DFT results

Al3 In1 P2 Sb2 (Cmm2) by AM05 -> E_f -0.20 eV/atom
Ce1 O4 Sn1 (P4/nmm), periodic 2/2 multilayer by HSE06 -> mean atomic volume 12.0 Å3/atom
SrPdCuGe2 (I-4m2), at 16 GPa by LDA (remark: without LO-TO splitting) -> maximum zone-center phonon frequency (no LO-TO splitting) 292 cm^-1
Ta3N5 (Cmcm), +1.5% biaxial strain in the (010) plane by HSE06 -> computed minimum direct band gap 2.401 eV
Mg1 Sb1 Sr1 (I4/mmm), 2 GPa by PBEsol (remark: without LO-TO splitting) -> maximum zone-center phonon frequency (no LO-TO splitting) 240 cm^-1
Cd4 S1 Se3 (Amm2) by r2SCAN -> theoretical density 5.080 g/cm3, average nearest-neighbor distance ⟨d_NN⟩ 2.595 Å, lattice parameter a 4.327 Å, b-axis length 10.50 Å, c-axis lattice parameter 10.34 Å, average distance from S to its 4 nearest neighbors 2.571 Å
Co2 In1 Y2 (Immm) by PET-OMat-S (machine-learned potential) -> bulk modulus 85 GPa
Ta1 V1 (P4/nmm), cell parameters taken from VW by PBEsol+DMFT -> computed energy band gap 0.00 eV